Computed values

Task: estimate the r²SCAN+rVV10 result for a HfO2 (010) (Pbca)/Ge2Sb2Te5 (0001) junction.
Answer: work of separation 0.41 J/m², shortest distance across 2.91 Å and interface dipole 0.62 eV

Q: What does r²SCAN+rVV10 with HSE06 band edges give for the BiInO3 (110)/SrO (100) heterointerface?
A: The valence offset (film less substrate) is -0.04 eV.

Q: What does r²SCAN+rVV10 give for TiN(001) on AlF3(10−10) (rhombohedral trifluoride structure)?
A: The spacing is 1.83 Å.

Task: estimate the HSE06 + SOC result for AlP/AlP0.75As0.25, coherently strained to (001)-oriented GaAs.
Answer: electron barrier from the first layer into the second 0.092 eV, hole barrier from the first layer into the second -0.109 eV, calculated first layer's gap 1.886 eV and calculated second layer's gap 1.870 eV